First-principles data

We ran Boltzmann equation in the hybrid HSE06 on lanthanum tin telluride (La2SnTe) in R-3m (temperature: 300) and found that its mean frequency-normalised phonon linewidth at room temperature from HSE06 Boltzmann transport is 0.51 % and its relative coherence contribution to the lattice thermal conductivity at room temperature (BTE, HSE06) is 0.72 %.

When Cr2TeO6 in P4_2/mnm (temperature: 300) is calculated with Boltzmann equation in the hybrid HSE06, the mean frequency-normalised phonon linewidth at room temperature from HSE06 Boltzmann transport is 0.50 % and the relative coherence contribution to the lattice thermal conductivity at room temperature (BTE, HSE06) is 1.00 %.

When calcium manganese tin oxide (Ca2MnSnO6) in P2_1/c (temperature: 300) is calculated with Boltzmann equation in the hybrid HSE06, the mean frequency-normalised phonon linewidth at room temperature from HSE06 Boltzmann transport is 1.81 % and the relative coherence contribution to the lattice thermal conductivity at room temperature (BTE, HSE06) is 9.11 %.

When Cu2HgSnSe3S in Cm (temperature: 300) is calculated with Boltzmann equation in the hybrid HSE06, the mean frequency-normalised phonon linewidth at room temperature from HSE06 Boltzmann transport is 4.96 % and the relative coherence contribution to the lattice thermal conductivity at room temperature (BTE, HSE06) is 4.15 %.

We ran Boltzmann equation in the hybrid HSE06 on orthorhombic perovskite ScVO3 (temperature: 300) and found that its mean frequency-normalised phonon linewidth at room temperature from HSE06 Boltzmann transport is 2.99 % and its relative coherence contribution to the lattice thermal conductivity at room temperature (BTE, HSE06) is 17.57 %.

We ran Boltzmann equation in the hybrid HSE06 on ordered TlTe0.5S1.5 in Pnma (remark: relaxed again to an a axis 6% longer than its try's) and found that its mean frequency-normalised phonon linewidth at room temperature from HSE06 Boltzmann transport is 9.52 %.

When pyrochlore gadolinium zirconate is calculated with Boltzmann equation in the hybrid HSE06, the mean frequency-normalised phonon linewidth at room temperature from HSE06 Boltzmann transport is 17.08 %.

When CrTiVTe4 in Cm (temperature: 300) is calculated with Boltzmann equation in the hybrid HSE06, the mean frequency-normalised phonon linewidth at room temperature from HSE06 Boltzmann transport is 2.37 % and the relative coherence contribution to the lattice thermal conductivity at room temperature (BTE, HSE06) is 7.41 %.

When mercury telluride in F-43m (temperature: 300) is calculated with Boltzmann equation in the hybrid HSE06, the mean frequency-normalised phonon linewidth at room temperature from HSE06 Boltzmann transport is 4.87 % and the relative coherence contribution to the lattice thermal conductivity at room temperature (BTE, HSE06) is 2.92 %.

When lanthanum titanium oxide (La2TiO5) in Pnma (temperature: 300) is calculated with Boltzmann equation in the hybrid HSE06, the mean frequency-normalised phonon linewidth at room temperature from HSE06 Boltzmann transport is 4.04 % and the relative coherence contribution to the lattice thermal conductivity at room temperature (BTE, HSE06) is 18.29 %.

When Sc3MoN4 in I-43m (temperature: 300, grain: 50) is calculated with Boltzmann equation in the hybrid HSE06, the mean frequency-normalised phonon linewidth at room temperature from HSE06 Boltzmann transport is 0.73 %.

We ran Boltzmann equation in the hybrid HSE06 on CaMnF6 in R-3 and found that its mean frequency-normalised phonon linewidth at room temperature from HSE06 Boltzmann transport is 12.72 %.

When sodium nickel oxide (Na2Ni3O6) in C2/m (temperature: 300) is calculated with Boltzmann equation in the hybrid HSE06, the mean frequency-normalised phonon linewidth at room temperature from HSE06 Boltzmann transport is 1.07 % and the relative coherence contribution to the lattice thermal conductivity at room temperature (BTE, HSE06) is 3.54 %.

We ran Boltzmann equation in the hybrid HSE06 on defect chalcopyrite manganese thiogallate (temperature: 300) and found that its mean frequency-normalised phonon linewidth at room temperature from HSE06 Boltzmann transport is 1.00 % and its relative coherence contribution to the lattice thermal conductivity at room temperature (BTE, HSE06) is 1.00 %.

We ran Boltzmann equation in the hybrid HSE06 on GaV2O6 in Cm (temperature: 300) and found that its mean frequency-normalised phonon linewidth at room temperature from HSE06 Boltzmann transport is 9.89 %.

We ran Boltzmann equation in the hybrid HSE06 on aluminum molybdenum oxide (AlMoO3) in P2_1/m (temperature: 300) and found that its mean frequency-normalised phonon linewidth at room temperature from HSE06 Boltzmann transport is 0.88 % and its relative coherence contribution to the lattice thermal conductivity at room temperature (BTE, HSE06) is 1.08 %.

When CaV2(PO4)2F2 in C2 (temperature: 300) is calculated with Boltzmann equation in the hybrid HSE06, the mean frequency-normalised phonon linewidth at room temperature from HSE06 Boltzmann transport is 6.96 % and the relative coherence contribution to the lattice thermal conductivity at room temperature (BTE, HSE06) is 35.28 %.

When LaCrTeO6 in P-31c (temperature: 300) is calculated with Boltzmann equation in the hybrid HSE06, the mean frequency-normalised phonon linewidth at room temperature from HSE06 Boltzmann transport is 0.88 % and the relative coherence contribution to the lattice thermal conductivity at room temperature (BTE, HSE06) is 3.42 %.

When magnesium nickel fluoride (MgNi2F6) in P-31m (temperature: 300) is calculated with Boltzmann equation in the hybrid HSE06, the mean frequency-normalised phonon linewidth at room temperature from HSE06 Boltzmann transport is 1.37 % and the relative coherence contribution to the lattice thermal conductivity at room temperature (BTE, HSE06) is 4.24 %.

When GeSe2 in R-3m (temperature: 300) is calculated with Boltzmann equation in the hybrid HSE06+D3, the mean frequency-normalised phonon linewidth at room temperature from HSE06 Boltzmann transport is 2.69 % and the relative coherence contribution to the lattice thermal conductivity at room temperature (BTE, HSE06) is 3.58 %.

We ran Boltzmann equation in the hybrid HSE06 on AgCrSe2 in R3m and found that its mean frequency-normalised phonon linewidth at room temperature from HSE06 Boltzmann transport is 18.15 %.

When barium iridium oxide (Ba2IrO5) in Pnma (temperature: 300) is calculated with Boltzmann equation in the hybrid HSE06, the mean frequency-normalised phonon linewidth at room temperature from HSE06 Boltzmann transport is 4.32 % and the relative coherence contribution to the lattice thermal conductivity at room temperature (BTE, HSE06) is 27.83 %.

We ran Boltzmann equation in the hybrid HSE06 on zirconium vanadium oxide (ZrVO4) in P2/c (temperature: 300) and found that its mean frequency-normalised phonon linewidth at room temperature from HSE06 Boltzmann transport is 1.90 % and its relative coherence contribution to the lattice thermal conductivity at room temperature (BTE, HSE06) is 6.33 %.

We ran Boltzmann equation in the hybrid HSE06+D3 on zirconium tin telluride (ZrSnTe4) in Cmc2_1 (temperature: 300) (remark: relaxed again to a volume 10% smaller than its try's) and found that its mean frequency-normalised phonon linewidth at room temperature from HSE06 Boltzmann transport is 1.39 % and its relative coherence contribution to the lattice thermal conductivity at room temperature (BTE, HSE06) is 1.93 %.

When strontium cadmium oxide (SrCd3O4) in Imm2 (temperature: 300) is calculated with Boltzmann equation in the hybrid HSE06, the mean frequency-normalised phonon linewidth at room temperature from HSE06 Boltzmann transport is 9.38 %.

When barium thorium oxide (Ba6ThO8) in Fm-3m (temperature: 300) is calculated with Boltzmann equation in the hybrid HSE06, the mean frequency-normalised phonon linewidth at room temperature from HSE06 Boltzmann transport is 8.88 %.

We ran Boltzmann equation in the hybrid HSE06 on ordered Mg0.2Hg0.8Te in I-4m2 and found that its mean frequency-normalised phonon linewidth at room temperature from HSE06 Boltzmann transport is 4.78 %.

When Fe2GeO4 in Fd-3m (temperature: 300) is calculated with Boltzmann equation in the hybrid HSE06, the mean frequency-normalised phonon linewidth at room temperature from HSE06 Boltzmann transport is 1.87 % and the relative coherence contribution to the lattice thermal conductivity at room temperature (BTE, HSE06) is 5.29 %.

We ran Boltzmann equation in the hybrid HSE06 on aluminum chromium oxide (AlCrO3) in R-3 (temperature: 300) and found that its mean frequency-normalised phonon linewidth at room temperature from HSE06 Boltzmann transport is 0.65 % and its relative coherence contribution to the lattice thermal conductivity at room temperature (BTE, HSE06) is 0.96 %.

We ran Boltzmann equation in the hybrid HSE06 on tricadmium silicate in P4/nmm and found that its mean frequency-normalised phonon linewidth at room temperature from HSE06 Boltzmann transport is 27.09 %.

We ran Boltzmann equation in the hybrid HSE06 on silver magnesium fluoride (Ag3MgF6) in P2_1/c (temperature: 300) and found that its mean frequency-normalised phonon linewidth at room temperature from HSE06 Boltzmann transport is 11.36 %.

When Na2HgSiTe4 in I-42m is calculated with Boltzmann equation in the hybrid HSE06, the mean frequency-normalised phonon linewidth at room temperature from HSE06 Boltzmann transport is 39.92 %.